rutile VO2 (P42/mnm) / PBEsol+SOC / density of states N(E) averaged over approximately E_F ± 0.2 eV 0.507 states/eV per atom / largest on-site spin moment 1.016 Bohr magnetons / maximum absolute m_orb over all atomic sites 0.022 Bohr magnetons
TiRu6Al (Pmm2) / MGGAC / density of states N(E) averaged over approximately E_F ± 0.2 eV 0.889 states/eV per atom
Pd2PtC2 (C2), -4.5% biaxial strain in the (010) plane, other dimensions held / MS-B86bl / density of states N(E) averaged over approximately E_F ± 0.2 eV 0.376 states/eV per atom
La5Ag4Sn (P4/mmm), +3.38% shear strain between [110] and [001] / HSE06 / density of states N(E) averaged over approximately E_F ± 0.2 eV 0.749 states/eV per atom
FeCo3Ag (Cmcm), in the FePd3Ag lattice / HISS / density of states N(E) averaged over approximately E_F ± 0.2 eV 0.258 states/eV per atom / spin polarization ratio near the Fermi energy -20.99 % / largest on-site spin moment 3.472 Bohr magnetons
hcp Gd (P63/mmc) / LDA / density of states N(E) averaged over approximately E_F ± 0.2 eV 2.561 states/eV per atom / mean Fermi velocity ⟨v_F⟩ 1.902 10⁵ m/s / spin polarization ratio near the Fermi energy -29.81 % / largest on-site spin moment 7.070 Bohr magnetons [measured: ordered moment = 6.44 μB (single crystal, for Gd, local 4f moment by spin density integration, below saturation at unstated measurement temperature, excludes conduction electron polarization, polarized neutron diffraction)]
TiWCSi (R3m) / AM05 / density of states N(E) averaged over approximately E_F ± 0.2 eV 0.728 states/eV per atom / mean Fermi velocity ⟨v_F⟩ 3.800 10⁵ m/s
Sr2CuWO6 (I4/m), -1.5% biaxial strain in the (100) plane / optB88-vdW / density of states N(E) averaged over approximately E_F ± 0.2 eV 0.312 states/eV per atom
Ru3IrNiAl5 (P4mm) / r2SCAN / density of states N(E) averaged over approximately E_F ± 0.2 eV 0.465 states/eV per atom / G_H 120.1 GPa / polycrystalline Young's modulus (Hill) 303.8 GPa / stiffness matrix element C11 349.2 GPa / stiffness matrix element C12 152.6 GPa / stiffness matrix element C13 141.5 GPa
CoNiGeSi (Pm) / LAK / density of states N(E) averaged over approximately E_F ± 0.2 eV 0.293 states/eV per atom
inverse Heusler Ti2FeGa, +2.4% axial strain along [111] at fixed cross-section / SCAN / density of states N(E) averaged over approximately E_F ± 0.2 eV 1.633 states/eV per atom / mean Fermi velocity ⟨v_F⟩ 1.475 10⁵ m/s
Mo2TaNbAs6 (Cm), pressurized to 12 GPa / HSE06 / density of states N(E) averaged over approximately E_F ± 0.2 eV 0.267 states/eV per atom
Mo5Ru (C2/m) / r2SCAN+rVV10 / density of states N(E) averaged over approximately E_F ± 0.2 eV 0.730 states/eV per atom
NbAl8 (I4/mmm) / r2SCAN+D3(BJ) / density of states N(E) averaged over approximately E_F ± 0.2 eV 0.524 states/eV per atom
WMn2AlB4 (Pmmm) / HSE06 / density of states N(E) averaged over approximately E_F ± 0.2 eV 0.262 states/eV per atom / spin polarization ratio near the Fermi energy -45.87 % / largest on-site spin moment 2.607 Bohr magnetons
Cu3In2 (P-3m1), in the Ni3In2 lattice / LDA / density of states N(E) averaged over approximately E_F ± 0.2 eV 0.230 states/eV per atom